First-principles data

CsBH₄(001) surface (F-43m, cubic), 7.2 Å slab / HISS / conduction band minimum below the vacuum level 0.64 eV
NaBaNb₂O₆ (Cmmm, orthorhombic) / PBEsol / DOS within ~0.4 eV of EF 0.177 states/eV per atom
ZnAl₂O₄ spinel, Au_Al, 1 out of 16 / r²SCAN / calculated energy gap between occupied and unoccupied states 1.254 eV
Y₃CuAl₅, (10-10)-cut slab, approximately 12 Å thick, indexed in the ordered unit cell, with La on the outermost Y sites / HSE06 / calculated band gap 0.00 eV
UBi₂(100) surface (P4/nmm, tetragonal), 4.4 Å slab / LDA (remark: not the ground state) / magnetization M 0.65 Bohr magnetons per atom
YbOs₂ (P6₃/mmc, hexagonal), V_Os× (6-fold site), Yb-rich case, periodic cell with 36 atoms / MACE-MPA-0 (machine-learned potential) / E_f 1.74 eV
Zr₅Si₃N (P6₃/mcm, hexagonal), Nb_Zr (8-fold site), 1 out of 20 / r²SCAN / DOS within ~0.4 eV of EF 0.375 states/eV per atom
La2ScTe2S2 (I4/mmm) / MS-PBEl / DOS within ~0.2 eV of EF 0.615 states/eV per atom